Computed values

With PET-OMat-S (machine-learned potential), we obtain for monoclinic Ag₂STe₂ (C2/m) an atomic volume of 27.9 Å³ per atom. With PBEsol+D3(BJ), we obtain for rhombohedral BiSiTe₃ (R3̄) an atomic volume of 30.1 Å³ per atom. With MACE-MPA-0 (machine-learned potential), we obtain for tetragonal Cr₄Fe (I4/m) an atomic volume of 11.7 Å³ per atom. Calculations on orthorhombic Br₃OV (Aem2) with HSE06+D3 yield an atomic volume of 35.6 Å³ per atom.